Relaxed structures from a DFT study of interstitial W in InAl3P4 (P-43m)

They can include metastable forms and reference structures, such as a clean host or a free molecule. Learned potentials proposed many of the starting structures, and made any amorphous part.

A periodic cell (Al18In6P24W, charge -1, net moment 1 μB), relaxed in DD-RSH-CAM with forces of up to 0.12 eV/Å left:
49
Lattice="-5.5794 -5.5794 5.5794 -5.5794 5.5794 5.5794 -5.5794 0 -11.1589" pbc="T T T"
P -7.046 1.455 -7.033
P -9.69 4.1 -7.037
Al -8.47 -2.72 -5.645
In -5.601 0.001 -5.553
Al -8.341 2.815 -5.558
In -11.13 5.56 -5.583
P -9.67 -4.13 -4.128
P -12.615 -1.466 -4.102
P -7.045 -1.508 -4.115
P -9.702 1.466 -4.127
P -12.584 4.111 -4.099
Al -11.152 -2.849 -2.812
Al -13.957 -0.005 -2.769
Al -8.332 0.017 -2.832
Al -2.752 0.016 -2.792
Al -5.509 -2.716 -2.697
Al -11.178 2.725 -2.743
P -9.595 -1.562 -1.567
P -7.008 -4.127 -1.49
P -7.037 1.468 -1.463
P -4.068 -1.396 -1.408
P -12.672 1.457 -1.39
P -9.754 4.07 -1.404
In -10.983 -0.115 -0.189
Al -8.345 -2.855 -0.018
In -5.597 0.014 0.017
Al -8.41 2.736 0.017
P -7.067 -1.462 1.444
W -12.581 1.394 1.42
P -7.053 4.108 1.436
P -9.697 -4.124 1.467
P -12.617 -1.378 1.457
P -9.772 1.459 1.491
P -4.123 1.482 1.451
Al -11.179 -2.765 2.759
Al -5.591 -2.775 2.762
Al -8.403 -0.002 2.785
Al -2.783 0.014 2.761
Al -5.588 2.811 2.786
Al -14.039 -0.061 2.888
P -7.01 -4.11 4.131
P -9.701 -1.476 4.107
P -4.172 -1.392 4.074
P -7.054 1.467 4.108
Al -8.361 -2.77 5.575
In -11.149 -0.023 5.562
In -5.612 0.018 5.592
Al -8.346 2.805 5.602
P -9.7 1.454 7.031

A periodic cell (Al18In6P24W, charge +4, net moment 2 μB), relaxed in DD-RSH-CAM:
49
Lattice="-5.5794 -5.5794 5.5794 -5.5794 5.5794 5.5794 -5.5794 0 -11.1589" pbc="T T T"
P -7.003 1.403 -7.07
Al -8.352 -2.617 -5.612
In -5.57 -0.007 -5.553
Al -8.345 2.615 -5.583
P -9.671 -4.19 -4.144
P -7.02 -1.456 -4.099
P -9.707 1.405 -4.121
P -12.679 4.03 -4.045
Al -5.57 -2.786 -2.774
Al -11.241 -2.717 -2.751
Al -8.32 0.016 -2.794
Al -2.83 -0.005 -2.791
Al -11.054 2.82 -2.836
P -9.631 -1.52 -1.527
P -4.139 -1.44 -1.453
P -7.025 1.496 -1.483
P -7.015 -4.107 -1.443
P -15.221 -1.406 -1.422
P -12.652 1.446 -1.438
P -9.707 4.08 -1.4
Al -8.33 -2.795 0.023
W -13.949 0.007 -0.007
In -10.891 -0.006 -0.018
In -5.579 0.022 -0.005
In -0.285 -0.019 0.025
Al -8.319 2.782 0.022
P -9.693 -4.118 1.428
P -12.655 -1.419 1.417
P -7.022 -1.438 1.446
P -9.656 1.49 1.499
P -4.119 1.484 1.478
P -7.044 4.163 1.464
Al -5.689 2.724 2.707
Al -5.598 -2.784 2.77
Al -8.331 -0.006 2.788
Al -2.829 0 2.792
Al -11.039 -2.843 2.853
Al -13.953 -0.011 2.975
P -7.085 -4.092 4.086
P -9.69 -1.417 4.115
P -4.161 -1.448 4.099
P -7.046 1.473 4.141
In -5.596 0.006 5.547
Al -8.415 -2.788 5.561
In -11.162 -0.014 5.573
Al -8.411 2.787 5.55
P -7.039 -1.474 6.986
P -9.74 1.483 7.007
Al -8.369 0.03 8.183

A periodic cell (Al18In6P24W, charge -2, net moment 2 μB), relaxed in DD-RSH-CAM:
49
Lattice="-5.5794 -5.5794 5.5794 -5.5794 5.5794 5.5794 -5.5794 0 -11.1589" pbc="T T T"
P -7.046 -1.477 -9.665
Al -8.375 0.018 -8.352
P -7.067 1.483 -7.008
Al -8.366 -2.742 -5.585
In -11.159 0.012 -5.556
In -5.577 0.01 -5.61
Al -8.367 2.907 -5.587
P -9.67 1.487 -4.159
P -9.696 -4.045 -4.094
P -12.627 -1.437 -4.099
P -7.014 -1.432 -4.125
Al -11.2 -2.813 -2.794
Al -13.971 0.006 -2.757
Al -8.361 0.023 -2.814
Al -2.767 -0.015 -2.797
Al -11.113 2.764 -2.789
P -7.009 -4.118 -1.47
P -9.682 -1.477 -1.5
P -4.112 -1.467 -1.465
P -12.621 1.545 -1.492
P -7.013 1.453 -1.467
P -9.689 4.141 -1.484
Al -8.356 -2.791 -0.027
In -11.124 -0.077 0.017
W -13.948 0.032 0.002
In -5.578 -0.018 -0.006
Al -8.375 2.793 -0.044
P -9.656 -4.151 1.432
P -9.693 1.454 1.427
P -7.051 4.107 1.428
P -7.043 -1.463 1.46
P -4.141 1.449 1.459
P -12.574 -1.53 1.597
Al -11.092 -2.812 2.774
Al -5.581 -2.793 2.809
Al -13.92 0.01 2.766
Al -8.392 -0.011 2.786
Al -11.152 2.785 2.761
Al -5.642 2.763 2.798
P -4.175 4.054 3.985
P -7.052 -4.119 4.136
P -9.68 -1.471 4.143
P -4.143 -1.433 4.12
P -7.082 1.427 4.141
In -5.625 5.513 5.544
Al -8.361 -2.785 5.619
In -11.153 -0.007 5.577
Al -8.377 2.788 5.605
P -9.72 1.46 7.048

A periodic cell (Al18In6P24W, charge +6), relaxed in DD-RSH-CAM:
49
Lattice="-5.5794 -5.5794 5.5794 -5.5794 5.5794 5.5794 -5.5794 0 -11.1589" pbc="T T T"
P -7.121 -1.532 -9.607
P -7.004 1.399 -7.049
Al -8.357 -2.547 -5.572
Al -8.354 2.582 -5.572
In -5.554 0.017 -5.526
P -9.627 -4.202 -4.188
P -6.984 -1.446 -4.081
P -9.709 1.401 -4.093
Al -10.991 2.928 -2.902
Al -5.544 -2.774 -2.758
Al -8.292 0.023 -2.788
Al -2.823 0 -2.781
Al -11.3 -2.653 -2.666
Al -5.376 2.659 -2.629
P -9.589 -1.535 -1.536
P -7.029 1.505 -1.466
P -6.984 -4.084 -1.429
P -15.198 -1.368 -1.36
P -4.126 -1.426 -1.444
P -12.665 1.384 -1.376
P -9.699 4.105 -1.38
Al -8.297 -2.785 0.045
W -13.933 0.026 0.005
In -10.795 -0.018 0
In -5.565 0.028 0.005
In -0.337 -0.016 0.012
Al -8.303 2.8 0.036
P -9.666 -4.103 1.43
P -12.675 -1.366 1.379
P -7.003 -1.422 1.457
P -9.633 1.509 1.519
P -4.104 1.504 1.48
P -7.038 4.187 1.469
Al -5.753 2.662 2.645
Al -5.593 -2.776 2.772
Al -8.307 0.001 2.796
Al -2.841 0.023 2.804
Al -13.918 0.007 3.032
P -7.083 -4.068 4.077
P -9.673 -1.393 4.125
P -4.149 -1.449 4.093
P -7.042 1.479 4.166
In -5.575 0.016 5.538
Al -8.41 -2.777 5.559
In -11.145 -0.008 5.585
Al -8.413 2.796 5.552
P -7.015 -1.47 6.972
P -9.728 1.495 7.023
Al -8.373 0.007 8.141

A periodic cell (Al18In6P24W, charge +5, net moment 1 μB), relaxed in DD-RSH-CAM:
49
Lattice="-5.5794 -5.5794 5.5794 -5.5794 5.5794 5.5794 -5.5794 0 -11.1589" pbc="T T T"
P -7.014 1.399 -7.071
Al -8.357 -2.589 -5.587
Al -8.361 2.595 -5.589
In -5.57 0.004 -5.55
P -9.653 -4.2 -4.162
P -7.004 -1.451 -4.094
P -9.714 1.404 -4.105
Al -11.04 2.875 -2.87
Al -5.565 -2.787 -2.769
Al -8.315 0.013 -2.796
Al -2.837 -0.003 -2.793
Al -11.272 -2.699 -2.73
Al -5.439 2.692 -2.673
P -9.618 -1.537 -1.535
P -4.137 -1.44 -1.455
P -7.044 1.49 -1.47
P -7.003 -4.101 -1.435
P -15.212 -1.39 -1.407
P -12.668 1.397 -1.416
P -9.709 4.087 -1.393
Al -8.319 -2.798 0.032
W -13.945 0.013 0.001
In -10.842 -0.017 -0.016
In -5.576 0.017 -0.004
In -0.314 -0.034 -0.009
Al -8.316 2.793 0.031
P -9.697 -4.108 1.427
P -12.681 -1.394 1.391
P -7.019 -1.435 1.447
P -9.648 1.492 1.506
P -4.115 1.489 1.47
P -7.044 4.173 1.469
Al -5.717 2.693 2.675
Al -5.597 -2.786 2.764
Al -8.321 -0.008 2.791
Al -2.842 0.007 2.79
Al -13.953 0.008 3.002
P -7.09 -4.084 4.074
P -4.153 -1.458 4.092
P -9.691 -1.41 4.112
P -7.042 1.47 4.148
In -5.582 0.006 5.539
Al -8.417 2.78 5.543
Al -8.418 -2.786 5.552
In -11.158 -0.017 5.577
P -7.029 -1.478 6.967
P -9.738 1.483 7.009
P -7.117 4.041 7.108
Al -8.377 0.007 8.155
